Simulation summary

- gaseous SiMe2(SiH3), name: dimethyl(silyl)silicon: binary-encounter-Bethe (BEB) theory on G0W0 levels//ωB97X-D3(BJ) (remark: this method missed its lab check) total electron ionization (EI) cross-section maximum 15.2 Å²
- amorphous phase of In-Ga-Zn-O with 1:3:6 cation stoichiometry, O atom (bonded to 1 Ga and 3 Zn; 3.73 Å from the defect) at interstitial H (charge -1; as a hydroxyl; nearest metals Zn at 2.6 Å, Zn at 2.7 Å, Zn at 2.9 Å, Ga at 3.0 Å and In at 3.2 Å): r2SCAN (remark: not checked against measurements; a learned potential made the glass; it may ionize in a larger cell; metals trap two of the electrons, and in HSE06 such forms are almost never as stable as charge +1; without the cell's charged background, about 0.2 eV higher per unit of positive charge; with the core hole its sign may differ) initial-state chemical shift of the O 1s binding energy from its mean in the defect-free film -0.32 eV, initial-state O 1s core-level binding energy shift relative to the same atom in the defect-free structure 0.18 eV
- alpha-aluminum(III) oxide, Ta_Al, 1×10^20 uncharged defects per cm³, each with 2 unpaired electrons, mean over directions: HSE06 (partly with r2SCAN force constants) + T-matrix and Boltzmann transport (remark: the same calculation in r2SCAN missed its lab check; leaves out scattering by the defect's spin or reorientation; may not be converged in the phonon mesh; the force constants are rough) thermal conductivity (lattice part, 200 K) 35.3 W/(m K), thermal conductivity (lattice part, 400 K) 18.4 W/(m K), thermal conductivity (lattice part, 600 K) 13.0 W/(m K)
- SiH2I2(ads) → SiH2I(ads) + I(ads) on TiSi2(111) (C54 phase, Si termination, Cl precoverage 10.3 nm⁻²), cell cross-section 1.36 nm^2: harmonic transition-state theory on r2SCAN+rVV10//rev-vdW-DF2 (remark: the same calculation in rev-vdW-DF2 missed its lab check on clean surfaces' barriers; the surface itself rearranges; the layer rearranges into a lower form than its reference; the layer has a lower arrangement that the search missed; the barrier may be too high, as the path starts above the reactants' lowest state; counts from the reactant's rearranged layer; the top may be too high, as its layer is in a higher form than the reactant's; may include a further rebuilding of the surface; no saddle was found on the path) 200 °C forward rate constant, log10(k/s⁻¹) -13.1, 300 °C forward rate constant, log10(k/s⁻¹) -8.4, 400 °C forward rate constant, log10(k/s⁻¹) -5.1
- amorphous Ga2O3 (a-Ga2O3), O atom (bonded to 3 Ga; 2.38 Å from the defect) at interstitial H (charge -1; as H on metal; nearest metals Ga at 1.6 Å, Ga at 1.8 Å, Ga at 2.8 Å, Ga at 2.9 Å and Ga at 3.0 Å): HSE06 on r2SCAN geometries (remark: such values missed their lab check; a learned potential made the glass; usually not the lowest form at this charge) C_Q(¹⁷O) 5.49 MHz
- bixbyite diindium trioxide, Zn_In-Si_In pair, charge 0, C1 symmetry, local vibrational mode: the highest of 4 found about its light atoms, mainly a stretch of O-Si: r2SCAN (remark: its lab check passed, but had no case like this; the structure may be metastable in r2SCAN) harmonic frequency 813 cm^-1, harmonic frequency with the defect's ²⁸Si replaced by ³⁰Si 801 cm^-1, harmonic frequency ω with an O atom 1.66 Å away from the defect's Si labeled as ¹⁸O instead of ¹⁶O 797 cm^-1
- surface-hydroxylated m-HfO2(-111) (2.3 OH_t and 2.3 OH_br per nm²), O atom (bonded to H and Si, and to Hf of the surface; donating an H bond to O) of intact adsorbed SiMe3(OH), coverage 0.76 × 10¹⁴ cm⁻²: PBEsol ΔSCF on r2SCAN+rVV10 geometries (remark: its lab check passed, but had no case like this) O 1s binding energy (referenced to the vacuum level of the adsorbate-free surface, calibrated to one measured line) 537.11 eV, O 1s relative binding energy (substrate line set to zero) 1.76 eV
- reaction Si(SiH3)F2-SiH3 + HF2⁻ (Si-Si cleavage, aqueous, Si cluster model), 6 added explicit waters, c(etchant) = 1 mol/L, along the associative path: ωB97M-V/SMD//B3LYP-D4 (remark: this method missed its lab check; no saddle was found, so a constrained structure stands in for it) electronic energy of the third transition state relative to the separated reactants (Si-Si breaks) -15.0 kJ/mol
- orthorhombic antipolar ZrO2 (space group No. 61, Pbca) containing titanium on 12.5% of its cation sites, +2% biaxial strain relative to the polar phase's (111) plane, lowest-energy orientation for this phase, one Zr28Ti4O64 SQS cell: r2SCAN (remark: not checked against measurements) shortest lattice parameter of the pseudocubic cell 5.055 Å, middle pseudocubic lattice parameter 5.109 Å, longest cell edge in the pseudocubic setting 5.297 Å
- amorphous phase of In-Ga-Zn-O with 1:3:2 cation stoichiometry, Ga atom (bonded to 5 O; 2.30 Å from the defect) at interstitial H (charge +1; as a hydroxyl; nearest metals Zn at 2.3 Å, Ga at 2.3 Å, Zn at 2.8 Å, Ga at 2.9 Å and Ga at 3.0 Å): LAK on r2SCAN geometries (remark: such values missed their lab check; a learned potential made the glass; includes a lasting rearrangement of the glass) ⁷¹Ga quadrupole coupling constant (C_Q) -23.5 MHz
- free-standing Hf0.5Zr0.5O2 slab (parent phase: polar orthorhombic Pca21, orientation: (100), cation layers: 6), polarization along c, layer-ordered Hf/Zr, 1×2 surface cell, clean faces, 2 Sm on Hf sites and 1 O vacancy per 51 Å², dopants in the second cation layer on the side whose vacuum level was lower in the undoped film: PBEsol on r2SCAN+rVV10 geometries (remark: not checked against measurements) ΔE_sol for host + bixbyite Sm2O3 → Sm-doped host + monoclinic HfO2 0.525 eV per Sm, doping-induced change in the vacuum-level step (face with the higher undoped vacuum level minus face with the lower) 0.49 eV
- phosphorus interstitial in the subsurface region of Ru(10-10), 1.4 P nm⁻², minimum-energy site for 2.15 Å ≤ depth ≤ 4.3 Å: rev-vdW-DF2 (remark: metastable, as a structure with a displaced host atom lies over 1 eV lower) largest shift in a host atom's position 0.71 Å, elastic strain energy stored in the host lattice 3.67 eV
- monolayer of WSe2, one impact of a neutral 35 eV Ar atom, incident along the normal, on a line that passes 0.51 Å from Se at the top and 1.48 Å from W 1.7 Å below the top, slab at 0 K, at the moment of the greatest force on the projectile: PBEsol on r2SCAN geometries (remark: not checked against measurements; one trajectory, not a mean) potential energy referenced to the undisturbed surface and a distant projectile 20.63 eV
- the reaction CH3OH* → CH2OH* + H* on Mo(321) precovered with 2.7 CH2CHCH2 per nm², 1.11 nm² cell: rev-vdW-DF2 (remark: not checked against measurements) reaction energy relative to isolated adsorbed species, without coadsorbate interactions -0.56 eV
- amorphous phase of In-Ga-Zn-O with 2:3:1 cation stoichiometry, O atom (bonded to 1 In and 2 Ga; 3.28 Å from the defect) at an O vacancy holding two H (charge +2; as one H on metal and a hydroxyl; the missing O was bonded to 1 In and 2 Ga; nearest metals Ga at 1.9 Å, In at 1.9 Å, Ga at 3.1 Å, Ga at 3.2 Å and Ga at 3.6 Å): r2SCAN (remark: such values missed their lab check; a learned potential made the glass; includes a lasting rearrangement of the glass; the sign means little, as η is near 1) C_Q(¹⁷O) -2.83 MHz, η (EFG) 0.96
- migration of cobalt in the plane of the coincidence interface between Rh(111) and the Ti-terminated (111) face of TiN, 16:13 heterointerface supercell, azimuthal angle 13.9°, misfit strain of -0.4% and -0.4% accommodated in TiN: PBEsol (remark: the same calculation in r2SCAN missed its lab check; an idealized interface) E_a along [-101], with any defect formation energy included 3.52 eV, E_a along [1-21], with any defect formation energy included 3.52 eV, activation energy difference relative to bulk diffusion, along the easiest direction -0.27 eV, activation enthalpy of s·δ·D_gb relative to volume diffusion, lowest-energy direction -0.34 eV
- prereaction complex for the ligand exchange Ga(CH3)3(g) + SiCl(CH3)3(g) → Ga(CH3)2Cl(g) + Si(CH3)4(g), singlet spin state: r2SCAN-D4//ωB97X-D3(BJ) (remark: not checked against measurements) enthalpy at 298 K with respect to the infinitely separated reactants -26.6 kJ/mol
- H_ad on Cp/Ir(111) with a Cp surface density of 1.9 nm⁻², cell cross-section 1.61 nm^2: rev-vdW-DF2 (remark: the layer has a lower arrangement that the search missed) q_Bader(ads) -0.11 e, adsorption-induced work function change 0.01 eV, top harmonic vibrational frequency of the adsorbed species 2084 cm^-1
- amorphous In-Ga-Zn oxide (In:Ga:Zn = 4:1:1), O atom (bonded to 2 In and 1 Ga at 1.85 to 2.49 Å), defect-free, quenched sample 7: HSE06 on r2SCAN geometries (remark: such values missed their lab check; a learned potential made the glass) C_Q(¹⁷O) 4.47 MHz
- perovskite SrZrO3 with 1 Zr substituting for Sr and 1 Sr vacancy per 8 formula units, minimum-energy configuration among those tried, full stress relaxation, space group 25, pseudocubic axes a ≤ b ≤ c, no domain walls, at 0 K, fixed strain: r2SCAN+rVV10 with PBEsol's Born charges and ε∞ (remark: not checked against measurements; the cell is polar, so this may be a frozen ferroelectric's response) effective k value along a over ±1 MV/cm 43.0, polarization change ΔP along a under an applied field of 1 MV/cm 3.72 μC cm⁻², dielectric energy density under a field of 1 MV/cm applied along a 1.84 J/cm³
- the gas-phase addition MoO2(acac)2 + N2H4 → MoO(NH2NH)(acac)2(OH), acac: acetylacetonate: transition-state theory with Eckart tunneling on r2SCAN-D4//ωB97X-D3(BJ) (remark: not checked against measurements; part of the path wasn't followed, so the barrier may be higher; may be far slower at low pressure) base-10 logarithm of the limiting high-pressure rate constant k_∞ in cm³ molecule⁻¹ s⁻¹ at 100 °C -26.1, base-10 logarithm of the limiting high-pressure rate constant k_∞ in cm³ molecule⁻¹ s⁻¹ at 200 °C -24.0, base-10 logarithm of the limiting high-pressure rate constant k_∞ in cm³ molecule⁻¹ s⁻¹ at 300 °C -22.4, base-10 logarithm of the limiting high-pressure rate constant k_∞ in cm³ molecule⁻¹ s⁻¹ at 400 °C -21.3
- C on Si's site with added H near the interface of nitrided SiO2 on 4H-SiC(11-20), 0.9 Å into the 4H-SiC from interface 1: HSE06 (remark: one site in one model; the passivant doesn't stay bonded at the defect) net spin moment of the cell at charge +1 0.00 Bohr magnetons
- hydroxylated (101) face of α-cristobalite SiO2 with 4.9 OH nm⁻² present as single silanols, band of the O-H stretch of weakly hydrogen-bonded OH bonded to Si (the higher in wavenumber of 2 such; one mode per cell) at the reacting site before the step O-Hf(C5H5)2Cl* + H2O → O-Hf(C5H5)2(OH)* + HCl (earlier: HfCp2Cl2 binds at O-H and loses Cl as HCl), supercell cross-section 1.6 nm²: rev-vdW-DF2 avg. bond length (stretching bonds) 0.978 Å
- amorphous phase of In-Ga-Zn-O with 1:2:1 cation stoichiometry, In atom (bonded to 5 O; to 6 O without the defect; 2.89 Å from the defect) at an O vacancy (charge 0; the missing O was bonded to 1 In and 2 Ga; nearest metals Ga at 1.5 Å, Ga at 1.8 Å, In at 2.9 Å, In at 2.9 Å and Zn at 3.2 Å): HSE06 on r2SCAN geometries (remark: such values missed their lab check, which had only other elements; a learned potential made the glass) ¹¹⁵In nuclear quadrupole coupling constant (C_Q) 352 MHz